r2SCAN on r2SCAN+rVV10 geometries run on isolated slab with 5 metal-atom layers built from bulk P42/nmc HfO2 in the (101) orientation, indexed in a 3.6 × 3.6 × 5.2 Å basis, double-sided H2O adsorption, 6 per side per 45 Å² cell (remark: the same calculation in r2SCAN+rVV10 missed its lab check) finished: surface energy σ (mean of both faces, relative to the crystal and free H2O at 0 K) = -0.82 J m-2, ΔE_ads per H2O vs. the bare slab (exothermic if negative) = -0.993 eV
one-shot HSE06 on r2SCAN+rVV10 orbitals and geometries run on isolated slab with 5 metal-atom layers built from bulk P42/nmc ZrO2 in the (101) orientation, indexed in a 3.6 × 3.6 × 5.2 Å basis, double-sided H2O adsorption, 3 per side per 45 Å² cell (remark: the same calculation in r2SCAN+rVV10 missed its lab check) finished: surface energy σ (mean of both faces, relative to the crystal and free H2O at 0 K) = 0.03 J m-2, ΔE_ads per H2O vs. the bare slab (exothermic if negative) = -1.072 eV
HSE06 on r2SCAN+rVV10 geometries run on nonpolar o-phase (Pbcn) Hf0.5Zr0.5O2 (010) film with 2 layers of metal ions and vacuum on both sides, pristine surface, alternating planes of hafnium and zirconium, indexed using lattice parameters 4.9, 5.7 and 5.2 Å (remark: not checked against measurements; it may have no barrier to the lower form; only metastable) finished: surface energy σ (mean of both faces) = 2.36 J m-2, energy with respect to the bulk monoclinic (P21/c) phase = 1985.2 meV per cation, size of the vacuum-level shift from one face to the other = 0.32 eV